Simulation summary

BaPbTi$_{2}$O$_{6}$ (Pmm2, No. 25), +3% biaxial strain in the (100) plane; PBE (remark: doubtful); hole mass (harmonic mean over directions): 1.485 m_e
CaCu5-type YCo$_{5}$; PBEsol; lattice constant a: 4.834 Å; lattice constant c: 3.894 Å; density: 8.083 g/cm³; mean distance to the nearest neighbour: 2.461 Å; vs experimental value: a = 4.935, c = 3.964 Å (CaCu5 type), density 7.59 g/cm³ (hexagonal)